Relaxed structures from a DFT study of the reaction Al-O + HCl → Al-Cl + H-O of one molecule with one Al-O bond in amorphous HfAl2O5

They can include metastable forms, forms that only their symmetry keeps from distorting, and reference structures, such as a clean host or a free molecule. Many lattices were held, and may come from another functional. Learned potentials proposed many of the starting structures, and made any amorphous part.

A cell of the film after the reaction (28 Al, 1 Cl, 1 H, 14 Hf and 70 O atoms), relaxed in r2SCAN+rVV10:
114
Lattice="10.7325 -0.2375 -0.228 -0.2311 10.6139 0.0199 -0.227 0.023 10.953" pbc="T T T"
O 9.357 3.968 -0.157
O 9.3 0.024 -0.011
Al 9.075 7.248 0.065
Hf 8.815 2.073 0.335
Hf 3.78 6.629 0.326
O 10.48 8.502 0.393
O 5.58 9.939 0.413
Al 5.422 3.452 0.6
Hf 0.44 5.344 0.806
Al 6.223 8.338 0.759
O 4.567 4.923 0.91
O 1.891 6.605 0.874
O 0.305 2.576 1.139
O 7.149 3.337 1.124
Al 4.603 0.301 1.205
O 7.906 8.215 1.255
O 2.759 10.095 1.284
O 4.622 2.073 1.396
Al 8.017 4.96 1.405
O 9.511 6.066 1.45
O 4.956 7.584 1.697
Hf 9.454 9.736 1.714
O 8.547 1.042 2.098
O 0.682 0.207 2.34
O 6.957 5.998 2.492
Al 1.053 1.912 2.584
O 8.882 3.811 2.733
O 1.09 4.632 2.765
O 4.952 0.21 2.999
Al 7.848 2.358 3.087
Al 7.887 7.407 3.228
O 2.641 1.609 3.305
Al 4.459 2.103 3.3
Al 5.351 6.681 3.252
Hf 2.253 10.096 3.253
O 9.156 8.679 3.434
Al 10.433 3.87 3.51
O 6.221 2.73 3.632
O 3.559 6.477 3.689
O 6.302 8.235 3.723
O 1.303 8.444 3.683
O 3.997 3.877 3.797
Al 2.54 5.022 3.859
O 0.048 2.39 3.95
Al 5.261 9.586 4.19
O 3.604 9.114 4.503
O 8.337 1.456 4.621
O 8.743 6.517 4.568
Al 10.037 0.933 4.785
Al 5.58 4.106 4.769
O 5.924 5.873 4.918
O 1.201 6.389 4.873
Al 2.644 7.625 4.9
O 0.281 10.469 4.988
Hf -0.251 8.07 5.057
O 4.634 1.828 5.202
O 1.878 4.113 5.318
O 9.985 4.179 5.252
H 10.1 3.287 5.633
O 7.119 3.704 5.75
O 5.942 10.209 5.716
Hf 6.682 1.633 5.925
Hf 3.192 2.856 6.152
Hf 8.292 5.33 6.185
Al 0.832 5.391 6.286
O 3.65 7.07 6.328
O 4.596 4.333 6.369
O 1.484 8.536 6.392
O 10.276 1.21 6.5
O 9.635 8.764 6.456
Al 5.154 6.227 6.569
O 10.19 6.245 6.611
O 2.374 1.244 7.044
Hf 0.547 10.358 7.072
O 6.277 7.609 7.161
Al 5.688 9.231 7.165
O 7.997 1.116 7.434
O 5.594 2.219 7.581
O 1.809 5.856 7.634
Al 9.348 2.236 7.739
Cl 0.65 3.498 7.766
O 8.693 3.886 7.894
O 4.157 9.055 7.946
O 8.165 6.233 8.027
Hf 2.602 7.769 8.097
Al 5.046 3.869 8.211
O 5.744 5.481 8.166
Hf 9.79 7.619 8.182
O 3.277 3.374 8.304
O 10.15 9.769 8.646
O 1.924 9.994 8.58
O 6.213 10.09 8.656
Al 2.823 1.044 8.771
Al 2.283 4.768 8.932
Al 6.674 6.886 8.946
Hf 8.22 10.414 9.121
Al 5.796 1.531 9.191
O 0.875 7.906 9.211
O 9.813 1.813 9.393
Al 8.64 4.975 9.362
O 3.365 6.095 9.38
O 8.168 8.264 9.445
O 4.321 0.642 9.61
Al 4.66 9.438 9.657
O 5.381 3.193 9.84
O 9.926 6.166 9.882
O 7.301 1.414 9.992
O 1.697 1.192 10.148
O 5.546 7.778 10.079
O 3.094 8.58 10.251
Al 0.626 2.523 10.412
O 1.307 4.191 10.352
O 7.457 5.916 10.495
Hf 1.222 9.52 10.483

A cell of the film after the gas was taken out (28 Al, 14 Hf and 70 O atoms), relaxed in r2SCAN+rVV10:
112
Lattice="10.7325 -0.2375 -0.228 -0.2311 10.6139 0.0199 -0.227 0.023 10.953" pbc="T T T"
O 9.371 3.976 -0.192
O 9.321 0.084 -0.014
Al 9.09 7.267 0.058
Hf 8.792 2.113 0.345
Hf 3.763 6.602 0.26
O 10.478 8.536 0.396
O 5.578 9.908 0.4
Al 5.415 3.435 0.563
Al 6.212 8.299 0.742
O 4.524 4.887 0.826
Hf 0.401 5.278 0.827
O 1.892 6.505 0.823
O 7.142 3.389 1.047
Al 4.607 0.289 1.179
O 0.305 2.604 1.152
O 7.901 8.227 1.245
O 2.764 10.085 1.262
O 4.641 2.06 1.397
Al 7.996 4.983 1.407
O 9.508 6.064 1.435
O 4.926 7.536 1.658
Hf 9.458 9.777 1.722
O 8.511 1.062 2.097
O 0.7 0.227 2.348
O 6.937 6.017 2.48
Al 1.056 1.937 2.603
O 8.876 3.815 2.727
O 1.048 4.637 2.789
O 4.923 0.188 2.989
Al 7.903 2.355 3.154
Al 5.316 6.678 3.249
Al 7.858 7.45 3.202
Hf 2.277 10.102 3.231
O 2.649 1.609 3.33
Al 4.484 2.095 3.29
O 9.129 8.724 3.423
O 6.25 2.749 3.616
Al 10.397 3.896 3.615
O 3.526 6.483 3.685
O 6.262 8.24 3.694
O 1.272 8.502 3.726
O 3.959 3.854 3.845
O 0.044 2.42 3.928
Al 2.483 5.043 3.892
Al 5.247 9.587 4.2
O 3.599 9.1 4.535
O 8.683 6.595 4.558
O 8.394 1.495 4.688
Al 5.566 4.088 4.79
Al 10.124 1.124 4.924
O 5.837 5.858 4.905
O 1.213 6.395 4.859
Al 2.606 7.625 4.907
Hf 10.425 7.904 4.858
O 0.226 10.553 5.063
O 4.684 1.811 5.173
O 1.814 4.067 5.332
O 9.979 4.25 5.288
O 5.956 10.2 5.72
O 7.089 3.713 5.801
Hf 6.711 1.629 5.936
Hf 3.169 2.812 6.051
Hf 8.401 5.289 6.112
Al 0.699 5.356 6.192
O 4.545 4.28 6.402
O 3.541 6.951 6.377
O 1.474 8.557 6.406
O 10.193 6.42 6.533
O 9.601 8.88 6.49
O 10.552 1.498 6.603
Al 5.121 6.19 6.582
O 2.419 1.22 7
Hf 0.575 10.392 7.106
O 6.219 7.583 7.165
Al 5.681 9.223 7.17
O 8.102 1.135 7.398
O 5.607 2.177 7.58
Al 9.423 2.29 7.697
O 1.488 5.508 7.685
O 9.015 3.969 7.858
O 4.14 9.015 7.938
O 8.161 6.212 7.994
Hf 2.574 7.746 8.078
Al 4.994 3.812 8.192
O 5.7 5.432 8.185
Hf 9.766 7.646 8.162
O 3.156 3.23 8.297
O 1.958 10.03 8.581
O 6.204 10.133 8.635
O 10.187 9.804 8.684
Al 2.846 1.124 8.758
Al 2.253 4.67 8.935
Al 6.66 6.837 8.926
Hf 8.481 -0.167 9.092
Al 5.8 1.469 9.18
O 0.863 7.926 9.165
O 9.867 1.841 9.337
Al 8.71 5.012 9.333
O 3.281 6.06 9.282
O 8.162 8.3 9.424
O 4.312 0.616 9.626
Al 4.635 9.414 9.65
O 5.306 3.128 9.811
O 7.331 1.459 9.947
O 9.939 6.211 9.888
O 5.53 7.753 10.052
O 1.719 1.179 10.165
O 1.198 4.112 10.226
O 3.075 8.545 10.227
Al 0.613 2.462 10.439
O 7.471 5.932 10.467
Hf 1.217 9.541 10.456
